Calculated properties

Within ωB97X-D3(BJ), gaseous SnCl4(SMe2) (name: tetrachloro(dimethyl sulfide)tin) is found to have a Sn partial atomic charge (Hirshfeld) of 0.48 e, a lowest Hirshfeld (stockholder) charge at any one chlorine centre of -0.21 e, a maximum Hirshfeld partial charge among the Cl atoms of -0.18 e and a Hirshfeld charge on the dimethyl sulfide ligand of 0.27 e.
Within HISS + one-dimensional multiphonon theory with HSE06 coupling, Re at the Si position in 4H-silicon carbide (k configuration on the Si sublattice, M(q = +2) = 1 μ_B, M(q = +1) = 2 μ_B) (remark: such values missed their lab check badly, and real capture can be far faster) is found to have a σ_p (direct multiphonon, 300 K, q = +1) of 7.4e-19 cm².
polar orthorhombic (Pca21) Hf0.5Zr0.5O2 with N on 6.25% of the anion sites and compensating vacancies on 3.12% of the O sites (stress-free, one quasi-random Hf16Zr16O58N4 cell) was studied in r2SCAN+rVV10 (remark: not checked against measurements), where its lattice parameter a equals 5.211 Å, its cell length b equals 5.065 Å and its cell parameter c equals 5.081 Å.
S-decorated O vacancy near the interface of amorphous HfO2 on amorphous In2O3 (2.0 Å into the a-HfO2 from interface 1) was studied in r2SCAN (remark: one site in one model; a metastable level in HSE06; the same calculation in HSE06 missed its lab check), where its Fermi level above the amorphous In2O3 VBM at which charge states +1 and 0 have equal formation energy equals 1.09 eV.
Within r2SCAN-D4//PBE0-D3(BJ), the gas-phase reaction IrO3 → IrO2 + O (remark: not checked against measurements) is found to have a ΔH_298K of reaction of 478.9 kJ/mol.
a regular Si-Si bond near the interface of nitrided SiO2 on Si(001) (1.2 Å into the Si from interface 1, total charge +1, reaction: Si-H-Si → Si-Si + H on a nearby anion) was studied in HSE06 + transition-state theory with a kT/h prefactor (remark: one path at one site in one model; not checked against measurements), where its base-10 logarithm of the zero-point-corrected forward rate in s⁻¹ at 125 °C equals -12.8, its base-10 logarithm of the zero-point-corrected forward rate in s⁻¹ at 400 °C equals -2.1, its log10 k_r (s⁻¹, ZPE-corrected, T = 125 °C) equals -6.4 and its log10 k_r (s⁻¹, ZPE-corrected, T = 400 °C) equals 1.7.
Within PBE0-D3(BJ)//ωB97X-D3(BJ), the gas-phase dissociation Zn(SiH3) → Zn + SiH3 (remark: not checked against measurements) is found to have a BDE at 0 K of 0.68 eV.
an isolated Li atom on suspended defect-free single-layer h-BN, strained 6% biaxially in tension (at the saddle point for penetration through the sheet) was studied in r2SCAN+rVV10, where its deformation energy of the sheet equals 5.27 eV.